BEEF-vdW, on RPBE's structures predicts that the (101̄1) surface plane of SmPtP (No. 187) (slab: large) has an adsorption energy of C by BEEF-vdW of 2.41 eV, an adsorption energy of O by BEEF-vdW of -1.39 eV and an adsorption energy of C less that of O by BEEF-vdW of 3.804 eV.
BEEF-vdW, on RPBE's structures predicts that the (1 0 1) surface plane of BaRhBi (No. 62) (slab: large) has an adsorption energy of C by BEEF-vdW of 3.13 eV, an adsorption energy of CH3 by BEEF-vdW of 0.55 eV and an adsorption energy of C less that of CH3 by BEEF-vdW of 2.58 eV.